First-principles data

La₂PtAu in P4/mmm, No. 123 by HSE06 -> elastic constant C44 12.10 GPa, Poisson's ratio (Hill average) 0.391, longitudinal speed of sound in a polycrystal 3.086 km/s, transverse speed of sound in a polycrystal 1.305 km/s, elastic Debye temperature 148.8 K
Mg₃HgZn₂Te₆ in P3m1, No. 156 by PET-OMat-S+D3(BJ) (machine-learned potential) -> elastic constant C44 10.47 GPa, Poisson's ratio (Hill average) 0.356, longitudinal speed of sound in a polycrystal 3.353 km/s, transverse speed of sound in a polycrystal 1.587 km/s, elastic Debye temperature 167.9 K
Cd₆S₃Se₂Te in P3m1, No. 156 by MACE-MPA-0 (machine-learned potential) -> elastic constant C44 12.04 GPa, Poisson's ratio (Hill average) 0.354, longitudinal speed of sound in a polycrystal 3.471 km/s, transverse speed of sound in a polycrystal 1.651 km/s, elastic Debye temperature 179.3 K
SrZnPt2Sn in I-4m2 by PET-MAD-S 1.6 (machine-learned potential) -> elastic constant C44 34.25 GPa, Poisson's ratio (Hill average) 0.366, longitudinal speed of sound in a polycrystal 3.561 km/s, transverse speed of sound in a polycrystal 1.637 km/s, elastic Debye temperature 197.4 K
KBC in P63/mmc by LDA -> elastic constant C44 53.13 GPa, Poisson's ratio (Hill average) 0.188, longitudinal speed of sound in a polycrystal 9.334 km/s, transverse speed of sound in a polycrystal 5.785 km/s, elastic Debye temperature 854.9 K
Zn₇S₂Se₃Te₂ in R3m, No. 160 by PET-MAD-S 1.6+D3(BJ) (machine-learned potential) -> elastic constant C44 25.95 GPa, Poisson's ratio (Hill average) 0.295, longitudinal speed of sound in a polycrystal 4.400 km/s, transverse speed of sound in a polycrystal 2.373 km/s, elastic Debye temperature 277.4 K
Ti₃WCN₃ in P4/mmm, No. 123 by SevenNet-l3i5 (machine-learned potential) -> elastic constant C44 78.25 GPa, Poisson's ratio (Hill average) 0.328, longitudinal speed of sound in a polycrystal 7.453 km/s, transverse speed of sound in a polycrystal 3.770 km/s, elastic Debye temperature 586.6 K
ZrPtGe in F-43m, No. 216 by GGA-PBEsol -> elastic constant C44 78.92 GPa, Poisson's ratio (Hill average) 0.321, longitudinal speed of sound in a polycrystal 4.878 km/s, transverse speed of sound in a polycrystal 2.506 km/s, elastic Debye temperature 312.2 K
Pb₅Ge₄Si₃ in P3m1, No. 156 by PET-OMat-S (machine-learned potential) -> elastic constant C44 6.19 GPa, Poisson's ratio (Hill average) 0.391, longitudinal speed of sound in a polycrystal 2.881 km/s, transverse speed of sound in a polycrystal 1.221 km/s, elastic Debye temperature 132.5 K
HgMg3Se4 in P-43m by GGA-PBEsol -> elastic constant C44 21.44 GPa, Poisson's ratio (Hill average) 0.362, longitudinal speed of sound in a polycrystal 3.847 km/s, transverse speed of sound in a polycrystal 1.788 km/s, elastic Debye temperature 200.4 K
La₆CoO₁₂ in R-3, No. 148 by GGA-PBEsol -> elastic constant C44 40.31 GPa, largest spin moment on one atom 1.642 μB, Poisson's ratio (Hill average) 0.354, longitudinal speed of sound in a polycrystal 5.375 km/s, transverse speed of sound in a polycrystal 2.554 km/s, elastic Debye temperature 345.1 K
La₂CuZnAl₆ in P4mm, No. 99 by GGA-PBEsol -> elastic constant C44 68.13 GPa, Poisson's ratio (Hill average) 0.240, longitudinal speed of sound in a polycrystal 5.621 km/s, transverse speed of sound in a polycrystal 3.286 km/s, elastic Debye temperature 403.1 K
NiInBi in P6₃mc, No. 186 by PET-OMat-S (machine-learned potential) -> elastic constant C44 29.51 GPa, Poisson's ratio (Hill average) 0.324, longitudinal speed of sound in a polycrystal 3.190 km/s, transverse speed of sound in a polycrystal 1.627 km/s, elastic Debye temperature 191.3 K
PtCdAg₂ in P-6m2, No. 187 by SevenNet-0 (machine-learned potential) -> elastic constant C44 12.28 GPa, Poisson's ratio (Hill average) 0.409, longitudinal speed of sound in a polycrystal 3.361 km/s, transverse speed of sound in a polycrystal 1.315 km/s, elastic Debye temperature 169.8 K
MgCdZn₄Te₆ in P3m1, No. 156 by PET-OMAD-S (machine-learned potential) -> elastic constant C44 15.45 GPa, Poisson's ratio (Hill average) 0.316, longitudinal speed of sound in a polycrystal 3.568 km/s, transverse speed of sound in a polycrystal 1.852 km/s, elastic Debye temperature 198.9 K
EuCuGe₃ in I4mm, No. 107 by MACE-MPA-0 (machine-learned potential) -> elastic constant C44 36.82 GPa, Poisson's ratio (Hill average) 0.322, longitudinal speed of sound in a polycrystal 3.643 km/s, transverse speed of sound in a polycrystal 1.867 km/s, elastic Debye temperature 229.0 K
Lu6NbO12 in R-3 by MACE-MPA-0 (machine-learned potential) -> elastic constant C44 65.96 GPa, Poisson's ratio (Hill average) 0.310, longitudinal speed of sound in a polycrystal 5.170 km/s, transverse speed of sound in a polycrystal 2.711 km/s, elastic Debye temperature 385.2 K
SrZnSi3 in I4mm by PET-OMAD-S (machine-learned potential) -> elastic constant C44 43.15 GPa, Poisson's ratio (Hill average) 0.319, longitudinal speed of sound in a polycrystal 5.059 km/s, transverse speed of sound in a polycrystal 2.611 km/s, elastic Debye temperature 327.4 K
InGeAlTe3 in P3m1 by SevenNet-0 (machine-learned potential) -> elastic constant C44 20.11 GPa, Poisson's ratio (Hill average) 0.276, longitudinal speed of sound in a polycrystal 3.104 km/s, transverse speed of sound in a polycrystal 1.727 km/s, elastic Debye temperature 185.3 K
TiHfCu2Ge4 in P4mm by PET-OMat-S (machine-learned potential) -> elastic constant C44 78.23 GPa, Poisson's ratio (Hill average) 0.262, longitudinal speed of sound in a polycrystal 4.819 km/s, transverse speed of sound in a polycrystal 2.736 km/s, elastic Debye temperature 361.0 K
AgRhPdZn in F-43m, No. 216 by LDA -> elastic constant C44 92.49 GPa, Poisson's ratio (Hill average) 0.419
LiIrTe₂ in P-3m1, No. 164 by SevenNet-l3i5 (machine-learned potential) -> elastic constant C44 28.08 GPa, Poisson's ratio (Hill average) 0.270, longitudinal speed of sound in a polycrystal 2.796 km/s, transverse speed of sound in a polycrystal 1.571 km/s, elastic Debye temperature 186.3 K
Li₂HgSiSe₄ in I-4, No. 82 by PET-MAD-S 1.6 (machine-learned potential) -> elastic constant C44 22.38 GPa, Poisson's ratio (Hill average) 0.305, longitudinal speed of sound in a polycrystal 3.420 km/s, transverse speed of sound in a polycrystal 1.812 km/s, elastic Debye temperature 207.7 K
ordered Nb₀.₂₅Ta₀.₇₅ in P4/mmm, No. 123 by PET-OMAD-S (machine-learned potential) -> elastic constant C44 23.47 GPa, Poisson's ratio (Hill average) 0.436, longitudinal speed of sound in a polycrystal 3.639 km/s, transverse speed of sound in a polycrystal 1.225 km/s, elastic Debye temperature 159.4 K; vs measured: Nb0.25Ta0.75 (alloy, Im-3m): Debye temperature = 260 K